First-principles data

Crystal	Space group	System	Functional	Remark	Result
am-InGaZnO₄	-	O atom (bonded to 3 In and 1 Ga; 3.45 Å from the defect) at an O vacancy holding one H (charge -1; as H on metal; the missing O was bonded to 1 In, 1 Ga and 1 Zn; nearest metals In at 1.9 Å, Ga at 2.1 Å, Zn at 2.1 Å, Ga at 2.8 Å and Ga at 3.2 Å)	HSE06 on r2SCAN geometries	such values missed their lab check; a learned potential made the glass; it may ionize in a larger cell; metals trap two of the electrons, and in HSE06 such forms are almost never as stable as charge +1	quadrupole coupling C_Q of ¹⁷O 2.16 MHz
amorphous In-Ga-Zn oxide (In:Ga:Zn = 2:1:1)	-	In atom (bonded to 5 O; 3.91 Å from the defect) at an O vacancy (charge +2; the missing O was bonded to 1 In, 1 Ga and 1 Zn; nearest metals Ga at 2.1 Å, Zn at 2.1 Å, In at 2.3 Å, In at 3.7 Å and In at 3.8 Å)	HSE06 on r2SCAN geometries	such values missed their lab check, which had only other elements; a learned potential made the glass	quadrupole coupling C_Q of ¹¹⁵In -288 MHz
amorphous oxide with a metal composition of In:Ga:Zn = 1:2:1	-	Zn atom (bonded to 4 O; 3.97 Å from the defect) at an O vacancy holding two H (charge 0; as two H on metals; the missing O was bonded to 1 In, 2 Ga and 1 Zn; nearest metals Ga at 1.8 Å, Ga at 2.1 Å, In at 2.1 Å, Zn at 2.6 Å and Zn at 3.6 Å)	DFT-r2SCAN	such values missed their lab check; a learned potential made the glass	quadrupole coupling C_Q of ⁶⁷Zn 17.7 MHz; field-gradient asymmetry η 0.40
the gas-phase dissociation Ru(CO)2(N2) → Ru(CO)2 + N2	-	-	PBE0-D3(BJ)//ωB97X-D3(BJ)	not checked against measurements	bond dissociation energy at 0 K 0.91 eV
gas-phase reaction Ag(OtBu) → Ag + OtBu	-	-	CCSD(T)//PBE0-D3(BJ)	not checked against measurements	bond dissociation enthalpy at 298 K 199.3 kJ/mol
gas-phase CoH(CO)₂ fragmentation yielding CoH(CO) and CO	-	-	ωB97M-V//ωB97X-D3(BJ)	not checked against measurements	bond dissociation energy at 0 K 0.77 eV
free-standing (112)-oriented anatase TiO₂ film (I41/amd, 6 cation layers thick)	-	with 1 adsorbed HCl per face in a 29 Å² surface unit cell	one-shot HSE06 on r2SCAN+rVV10 orbitals and geometries	not checked against measurements	surface energy (mean of both faces, relative to the crystal and free HCl at 0 K) 0.32 J/m²; energy change from the bare film (per HCl taken up, negative if favorable) -0.989 eV
gas-phase reaction AlF → Al + F	-	-	a collision-limit estimate on ωB97M(2)//PBE0-D3(BJ)	not checked against measurements	log10 of an upper bound on the high-pressure rate constant in s⁻¹ (200 °C) -58.7; log10 of an upper bound on the high-pressure rate constant in s⁻¹ (300 °C) -45.7; log10 of an upper bound on the high-pressure rate constant in s⁻¹ (400 °C) -36.5
the reaction CHCHCO* + O* → CCHCO* + OH* on Co(0001)	-	-	harmonic transition-state theory on RPBE//rev-vdW-DF2	-	log10 of the forward rate constant in s⁻¹ (200 °C, per site at unit coverages) 0.9; log10 of the forward rate constant in s⁻¹ (300 °C, per site at unit coverages) 3.1; log10 of the forward rate constant in s⁻¹ (400 °C, per site at unit coverages) 4.6; log10 of the backward rate constant in s⁻¹ (300 °C, per site at unit coverages) 5.9
gas-phase reaction Si(CH3)3(N(CH3)2) + Si(NH2)(OSiH3)3 → Si(CH3)3(NH2) + Si(OSiH3)3(N(CH3)2)	-	second reactant: a molecular model of an amino group on oxide; surface modeled: silicon oxynitride	ωB97M-V//ωB97X-D3(BJ)	not checked against measurements; part of the path wasn't followed, so the barrier may be higher	activation enthalpy at 298 K (from separated reactants, singlet path) 77.1 kJ/mol
reaction Al(N(CH3)2)(EtCp)* → Al(N(CH3)2)* + (EtCp)* on Al/Co-terminated CoAl(110)	-	-	RPBE//rev-vdW-DF2	the program warned about an electronic state	activation barrier from the adsorbed reactant 0.16 eV
amorphous oxide with a metal composition of In:Ga:Zn = 5:1:6	-	O atom (bonded to 2 In and 1 Ga; 2.99 Å from the defect) at an O vacancy holding one H (charge -1; as H on metal; the missing O was bonded to 1 In, 1 Ga and 1 Zn; nearest metals In at 1.7 Å, In at 2.0 Å, In at 2.3 Å, Zn at 2.3 Å and Zn at 3.7 Å)	LAK on r2SCAN geometries	such values missed their lab check; a learned potential made the glass; the structure isn't a minimum in HSE06; metals trap two of the electrons, and in HSE06 such forms are almost never as stable as charge +1	quadrupole coupling C_Q of ¹⁷O -4.15 MHz
arsenic–mercury neutral-atom pair in isolation	-	lowest electronic state found, positive when Hg carries the partial positive charge	scalar-relativistic r2SCAN	-	dipole moment (0.35 Å apart) -2.60 D; dipole moment (0.4 Å apart) -3.11 D; dipole moment (0.45 Å apart) -2.05 D; dipole moment (0.5 Å apart) 0.68 D; dipole moment (0.6 Å apart) 2.93 D; dipole moment (0.7 Å apart) 3.64 D
amorphous Ta2O5 with 4.7 OH per nm²	-	reaction [C6H6N]* + MoCl5 → Cl* + [C6H6N]MoCl4* at a full inhibitor layer of aniline (bound by aniline + OH* → C6H6N* + H2O; 3.9 per nm²), 1.27 nm² cell	HSE06-D3(BJ)//r2SCAN+rVV10	not checked against measurements; in the adsorbed product the ligand only bridges to the surface; one patch of a glass that a learned potential made; the slab has a lower form	reaction energy (from the separated reactants to the adsorbed products) -0.90 eV
reaction CH3* → CH2* + H* on Al-terminated RuAl(100) precovered with 5.6 CH3 per nm²	-	simulation cell of 1.07 nm² in the surface plane	optB88-vdW//rev-vdW-DF2	not checked against measurements; the layer rearranges into a higher form than its reference, and a lower one may exist	reaction energy (each species adsorbed separately) 0.73 eV
tetragonal Al₄Ca	I4/mmm	0.2 at% Al above stoichiometry	RPBE + transition-state theory with r2SCAN vibrations	the same calculation in r2SCAN missed its lab check on diffusion in compounds; a lower path may exist	Arrhenius activation energy at 300 °C of the net-transport (not tracer) diffusivity of Al (along c) 0.91 eV; log10 of the net-transport (not tracer) diffusivity of Al in cm²/s at 100 °C (along c) -14.6; log10 of the net-transport (not tracer) diffusivity of Al in cm²/s at 300 °C (along c) -10.3; log10 of the net-transport (not tracer) diffusivity of Al in cm²/s at 400 °C (along c) -9.1
a-Al₂O₃ slab with 7.2 surface OH per nm²	-	bis(cyclopentadienyl)dihydridomolybdenum adsorbed, lateral cell area: 1.11 nm²	transition-state theory on rev-vdW-DF2//r2SCAN+rVV10	not checked against measurements; one patch of a glass that a learned potential made; the slab has a lower form	Arrhenius activation energy of molecular desorption (250 °C) 0.88 eV; log10 of the rate constant of molecular desorption in s⁻¹ (150 °C) 6.8; log10 of the rate constant of molecular desorption in s⁻¹ (250 °C) 8.9; log10 of the rate constant of molecular desorption in s⁻¹ (350 °C) 10.2; log10 of the rate constant of molecular desorption in s⁻¹ (450 °C) 11.2
gas-phase dissociation IrCp(C2Me2)⁺ → IrCp⁺ + MeC≡CMe	-	C2Me2: 2-butyne	ωB97M-V//ωB97X-D3(BJ)	not checked against measurements	dissociation energy at 0 K 3.44 eV
Sb_S point defect in suspended monolayer 2H-WS₂	-	-	DFT-HSE06	-	most stable charge with Fermi level in mid gap -1 e; highest stable charge 0.00 e; lowest stable charge -1 e
In on the Al site at the 180° domain boundary on the (10-10) plane in wurtzite AlN	-	zigzag inversion domain boundary (IDB*), charge state q = 0, one defect per 185 Å² of wall	r2SCAN+rVV10	not checked against measurements	binding energy to the wall (positive if they attract) 0.010 eV; size of its energy difference between the two domains 0.000 eV
amorphous oxide with a metal composition of In:Ga:Zn = 1:1:2	-	O atom (neighbours Ga at 1.80 Å (which has 4 O), Zn at 1.87 Å (4 O), In at 2.14 Å (6 O)), quenched sample no. 4, free of defects, convolved with a 1 eV broadening function, energies calibrated on the observed peak of ZnO	r2SCAN with half a core hole	such values missed their lab check; a learned potential made the glass	onset of the O K-edge absorption (where the cross-section reaches 0.25 Mb) 532.35 eV; centroid of the O K-edge absorption (over 528 to 548 eV) 538.93 eV; peak energy of the O K-edge absorption (1st of 3 peaks) 535.2 eV; peak energy of the O K-edge absorption (2nd of 3 peaks) 539.5 eV; peak energy of the O K-edge absorption (3rd of 3 peaks) 543.0 eV
bare molybdenum(110)	-	reaction MoOCl4 → MoOCl3* + Cl* at a full inhibitor layer of bis(dimethylamino)dimethylsilane (bound by SiMe2(NMe2)2 → SiC6H17N2* + ½ H2; 2.0 per nm²), in-plane cell area 1.54 nm², pressure of the gas 10 Pa	transition-state theory on rev-vdW-DF2//r2SCAN+rVV10	not checked against measurements; a product has no bond to the surface, and might desorb; an upper limit; the adsorbed precursor is ionized, so this holds only at about one per cell; the inhibitors move aside, over an unknown barrier; with estimated vibrations	log10 of the net rate per site in s⁻¹, ignoring competing reactions (250 °C) 4.2; log10 of the net rate per site in s⁻¹, ignoring competing reactions (400 °C) 4.1; log10 of the net rate per site in s⁻¹, ignoring competing reactions (550 °C) 3.0
gas-phase reaction InCl3 + H2S → InCl2(SH) + HCl	-	-	transition-state theory on ωB97M(2)//PBE0-D3(BJ)	not checked against measurements; the saddle lies below the separated products; the barrier from the reactants' complex may be much higher	log10 of the rate per molecule in s⁻¹ under 100 Pa of the co-reactant (200 °C) 2.1; log10 of the rate per molecule in s⁻¹ under 100 Pa of the co-reactant (300 °C) 2.2; log10 of the rate per molecule in s⁻¹ under 100 Pa of the co-reactant (400 °C) 2.3
Si(100)-(2×1), with one Cl on each dimer atom	-	C atom (bonded to H and 2 N) of intact adsorbed imidazole, coverage 0.85 per nm²	HSE06 ΔSCF on r2SCAN+rVV10 geometries	not checked against measurements; a bond of the surface opens; less sure, as electrons probably drifted into a level that the hole pulls down	core-level C 1s binding-energy shift (relative to C bonded to H and 2 N in gaseous imidazole) 0.90 eV
wurtzite AlN with 8.33% Mg and 8.33% Sn on the cation sublattice	-	zero stress, one Al₄₀Mg₄Sn₄N₄₈ special quasirandom structure (SQS), single-domain	DFT (LDA)	not checked against measurements	elastic constant C11 358 GPa; elastic constant C12 136 GPa; elastic constant C13 110 GPa; elastic constant C33 327 GPa; elastic constant C44 103 GPa
clean TiN (100) facet	-	reaction MoO2Cl2 → MoO2Cl* + Cl* at a full inhibitor layer of pyridine (bound by pyridine → C5H4N* + ½ H2; 4.5 per nm²), lateral cell area: 1.78 nm²	rev-vdW-DF2//r2SCAN+rVV10	not checked against measurements	reaction energy (from the separated reactants to the adsorbed products) -1.21 eV
bare ruthenium(0001)	-	reaction Ru(dmbd)(CO)3 → Ru(dmbd)(CO)2* + CO* (Ru(dmbd)(CO)3 = tricarbonyl(2,3-dimethylbutadiene)ruthenium) at a full inhibitor layer of butanethiol (bound by BuSH → C4H9S* + ½ H2; 5.7 per nm²), in-plane cell area 1.57 nm², pressure of the gas 10 Pa	transition-state theory on rev-vdW-DF2//r2SCAN+rVV10	not checked against measurements; from a constrained structure, not a true saddle; other bonds change too; the inhibitors move aside, over an unknown barrier; the top may be a constrained point on the way into the layer; with estimated vibrations	Arrhenius activation energy of the reaction from the adsorbed state (250 °C) 4.15 eV; log10 of the rate constant of the reaction from the adsorbed state in s⁻¹ (250 °C) -28.3; log10 of the reaction probability per collision (250 °C) -44.0
a free-standing (001) film of 6 cation layers cut from tetragonal (P42/nmc) ZrO2	-	indexed on a 3.6 × 3.6 × 5.2 Å cell, with 2 × (O replaced by NH) on each face per 26 Å² cell	r2SCAN+rVV10	not checked against measurements	effective coordination number in cation layer 1 (counted from the surface, mean of both faces) 4.7; effective coordination number in cation layer 2 (counted from the surface, mean of both faces) 6.5; effective coordination number in cation layer 3 (counted from the surface, mean of both faces) 6.6
VN	P-6m2	Co migration by the vacancy mechanism, on V's site, paired with a vacancy of V	DFT-r2SCAN	not checked against measurements; activation energies built on it missed their lab check	migration barrier (within the (001) plane) 2.17 eV; upper bound on the migration barrier (in all three dimensions) 2.84 eV; top of the highest hop in which the guest moves (above the lowest guest-vacancy pair) 1.74 eV
an isolated pair of neutral B and F atoms	-	lowest electronic state found, head-on collision, by centre-of-mass energy	scalar-relativistic CCSD(T)	not checked against measurements	distance of closest approach (at 1 eV) 0.899 Å; distance of closest approach (at 3 eV) 0.874 Å; distance of closest approach (at 10 eV) 0.811 Å; distance of closest approach (at 30 eV) 0.706 Å; distance of closest approach (at 100 eV) 0.549 Å; distance of closest approach (at 300 eV) 0.3761 Å
4H-SiC	-	C interstitial (Cᵢ), 4H polytype, charge 0, Cs symmetry, local vibrational mode: the 3rd highest of 4, mostly of atoms other than the defect's C	PBEsol at r2SCAN's lattice	the ground state's spin is unsure	harmonic wavenumber 993 cm-1
TiSi2	Cmcm	interstitial Ti, in an open site, not as a dumbbell, lowest such form found	PBEsol + dilute-defect thermodynamics	not checked against measurements	effective (Arrhenius) formation energy at 300 °C (stoichiometric crystal) 5.79 eV; effective (Arrhenius) formation energy at 300 °C (0.2 at.% excess Si) 6.84 eV; effective (Arrhenius) formation energy at 300 °C (0.2 at.% excess Ti) 4.28 eV